Computed values

crystal  system  method  remark  energy change on moving the solute from a substitutional site in bulk Ir to the segregation site [eV]
Zn solute at the Σ7(321)[-111] STGB of fcc Ir  on the most open Ir site of the GB, 1 solute/0.83 nm²  DFT-r2SCAN  this method missed its lab check  -0.14